Computed values

crystal & case & functional & remark & result \\
\hline
NH$_{2}$NH adsorbed on Mo(321) already carrying 1.2 C$_{6}$H$_{6}$ adsorbates per square nanometre & 1.67 nm² cell & rev-vdW-DF2 & this method missed its lab check on clean surfaces & formation energy ΔE$_{f}$ with respect to gaseous NH$_{3}$ and H$_{2}$ -0.22 eV \\
Ir(C2H4)2Cp adsorbed on Ir(111) precovered with 7.4 O per nm² & 1.61 nm² cell & RPBE//rev-vdW-DF2 & the same calculation in rev-vdW-DF2 missed its lab check on clean surfaces & formation energy (against Ir(C2H4)2Cp(g)) 0.23 eV; change in adsorption energy relative to the clean surface (positive = weaker binding) -0.11 eV \\
CH$_{3}$O on Al-terminated NiAl(100) & - & RPBE//rev-vdW-DF2 & the same calculation in rev-vdW-DF2 missed its lab check & reaction energy to form it from the gases CH$_{4}$, H$_{2}$O and H$_{2}$ -0.16 eV \\
Al/Ru-terminated RuAl(110) with adsorbed Ru(C$_{2}$H$_{5}$)Cl(CO)$_{3}$ & - & RPBE//rev-vdW-DF2 & the same calculation in rev-vdW-DF2 missed its lab check; a ligand is bound by another atom than usual & formation energy (reference states: Ru(s), CH$_{4}$(g), H$_{2}$O(g), HCl(g), H$_{2}$(g)) 5.49 eV \\